Calculated properties

Compound & System & Method & Substitutional energy [eV] \\
\hline
full-Heusler AlFeCo2 & titanium substitutional on cobalt, on 1 of 16 sublattice sites & MACE-MPA-0 (machine-learned potential) & 0.79 \\